First-principles data

Formula, System, Method, Remark, ²⁹Si A-tensor principal component of least magnitude [MHz], ²⁹Si principal hyperfine coupling constant (intermediate in magnitude) [MHz], Largest-magnitude principal value of the ²⁹Si hyperfine tensor [MHz]
Si, "(H_i + Fe_i) complex, charge +1, spin 1, about Cs symmetry, nucleus: Si with 4 Si at 2.35 to 2.38 Å and 1 Fe at 2.83 Å, 2.83 Å from the atom with the most spin, mean of 2 alike", hybrid DFT (HSE06), the isotropic part lacks core polarization, -7.28, -8.39, -10.0